At the DFT (PBEsol) level, Ag<sub>8</sub>ZrHf (space group No. 12) (+1.2% uniaxial strain along [100]) shows a V/N of 17.5 Å³ per atom.
According to HISS, Rh<sub>8</sub>Ge (space group No. 139) (+3% biaxial strain in the (110) plane, other dimensions held) has a calculated VBM–CBM gap of 0.00 eV.
According to revTPSS, AgPtK<sub>5</sub>O<sub>2</sub> (space group No. 123) has an E<sub>form</sub> of -0.55 eV per atom.
At the HSE06 hybrid DFT level, Al<sub>4</sub>FeSc<sub>2</sub>Si<sub>2</sub> (space group No. 139) (remark: without LO-TO splitting) shows a top zone-centre optical mode of 406 cm^-1.
At the M06-HF level, Al<sub>2</sub>GaInCu<sub>4</sub>S<sub>8</sub> (space group No. 38) shows an E<sub>onset</sub> (α = 10 μm⁻¹) of 8.140 eV, a reflectance (589 nm) of 10.33 %, an optical constant n at 589 nm of 1.947, a k at 589 nm of 0.000, an optical constant n at 193 nm of 2.161 and a k at 193 nm of 0.000.
According to PET-OMat-S (machine-learned potential), dinickel germanide (Ni<sub>2</sub>Ge) (space group No. 189) (+2% biaxial strain in the (0001) plane) has a V/N of 12.1 Å³ per atom.
At the r²SCAN-L level, C<sub>4</sub>N<sub>5</sub>S<sub>3</sub> (space group No. 2) shows an electronic density of states near the Fermi level (within about 0.4 eV) of 0.189 states/eV per atom.
At the WC level, In<sub>2</sub>Zn<sub>2</sub>MgSr (space group No. 164) shows an E<sub>form</sub> of -0.26 eV per atom.
According to HSE06+D3, C6H16Ga2Cl4N2 (space group P-1) has a calculated VBM–CBM gap of 6.23 eV.
According to DFT-LDA, 1T-NbSe2 (space group P-3m1) (remark: doubtful: it includes the strain energy of another functional's geometry) has an E<sub>form</sub> of -0.85 eV per atom.
According to DFT-LDA, C<sub>4</sub>H<sub>12</sub>F<sub>4</sub>O<sub>2</sub>Se<sub>2</sub>Sn<sub>2</sub> (space group No. 2) (at 2 GPa) has a calculated lowest direct band-gap energy E<sub>dir</sub> of 3.707 eV.
At the HSE06+D3(BJ) level, C30H10F6N2O4S2 (space group P21/c) (remark: without LO-TO splitting) shows a top zone-centre optical mode of 3250 cm^-1.
According to rVV10, ScZn3AlO6 (space group R3m) (-2.25% biaxial strain in the (11-20) plane) has a calculated lowest direct band-gap energy E<sub>dir</sub> of 2.012 eV.
According to r2SCAN meta-GGA, Ta3B2 (space group P4/mbm) has a V/N of 12.6 Å³ per atom.
At the HSE06 hybrid DFT level, Na2BrI (space group R-3m) shows a V/N of 30.3 Å³ per atom.
At the DFT-LDA level, TlAuPd<sub>2</sub> (space group No. 131) (at 6 GPa) shows an electronic density of states near the Fermi level (within about 0.4 eV) of 0.363 states/eV per atom.
At the r2SCAN meta-GGA level, ScInN<sub>2</sub> (space group No. 156) shows an average electron effective mass of 0.17 m_0.
According to HSE06 hybrid DFT, Cu2TiS3 (space group Cc) has a calculated VBM–CBM gap of 1.30 eV.
At the AM05 level, tetragonal CaTiO3 (space group I4/mcm) (+1.5% uniaxial strain along [110]) (remark: doubtful) shows a directionally averaged hole effective mass (harmonic mean) of 1.917 m_0.
According to HSE06 hybrid DFT, RhNiAl<sub>3</sub> (space group No. 156) (remark: without LO-TO splitting) has a top zone-centre optical mode of 372 cm^-1.
According to PBEsol+DMFT, HgNiPt<sub>4</sub> (space group No. 123) (on the lattice of Pt4NiZn) has a calculated VBM–CBM gap of 0.00 eV.
According to mBJ, SbAs<sub>3</sub>S<sub>4</sub>Te<sub>2</sub> (space group No. 8) (on the lattice of SbGa3S4Te2) has a calculated lowest direct band-gap energy E<sub>dir</sub> of 0.883 eV.
According to rVV10, FeWS2Se2 (space group #12) has an electronic density of states near the Fermi level (within about 0.2 eV) of 0.769 states/eV per atom, a spin polarization near the Fermi level of -21.73 % and a largest local spin magnetic moment μ<sub>spin</sub> of 1.831 μ_B.
According to PET-OMat-S (machine-learned potential), AlCo<sub>2</sub>Ta (space group No. 225) (+1% biaxial strain in the (001) plane) has a V/N of 13.3 Å³ per atom.
According to r2SCAN meta-GGA, Cu<sub>4</sub>Ag<sub>3</sub>Rh (space group No. 10) (+1.6% biaxial strain in the (001) plane) has an electronic density of states near the Fermi level (within about 0.2 eV) of 0.473 states/eV per atom, an E<sub>strained</sub> − E<sub>unstrained</sub> of 5.457 meV/atom and an average in-plane stress (tensile positive) of 3.634 GPa.
At the r2SCAN meta-GGA level, NiAg<sub>2</sub>SiTe<sub>4</sub> (space group No. 121) shows an E<sub>form</sub> of -0.06 eV per atom.
At the r2SCAN meta-GGA level, Zn<sub>3</sub>Hg<sub>3</sub>CdS<sub>7</sub> (space group No. 160) shows a D<sub>calc</sub> of 5.834 g/cc, a mean nearest-neighbour distance of 2.418 angstrom, a lattice parameter a of 4.000 angstrom, a c of 69.92 angstrom and an average distance from the S site to its 4 nearest neighbors of 2.470 angstrom.
At the r2SCAN meta-GGA level, FeCoPtNi (space group P2/m) shows an electronic density of states near the Fermi level (within about 0.2 eV) of 0.579 states/eV per atom, a mean Fermi speed of 4.314 10⁵ m/s, a spin polarization near the Fermi level of -46.56 % and a largest local spin magnetic moment μ<sub>spin</sub> of 3.098 μ_B.
According to DFT (PBEsol), Zn<sub>3</sub>MgCsAs<sub>3</sub> (space group No. 25) (on the lattice of CsCdZn3As3) has an optical transition energy (median) of 3.323 eV.
At the r2SCAN meta-GGA level, PtRhCr<sub>4</sub> (space group No. 216) shows an electronic density of states near the Fermi level (within about 0.2 eV) of 0.833 states/eV per atom.
According to PET-MAD-S 1.6 (machine-learned potential), Al<sub>3</sub>TaTi<sub>2</sub> (space group No. 65) (-3.6% uniaxial strain along [100]) has an E<sub>strained</sub> − E<sub>unstrained</sub> of 4.889 meV/atom and a uniaxial normal stress (compression negative) of -2.753 GPa.
According to evGW0@r²SCAN, TlSe-type GaInTe<sub>2</sub> (+3% uniaxial strain along [100]) (remark: doubtful) has a calculated VBM–CBM gap of 0.51 eV.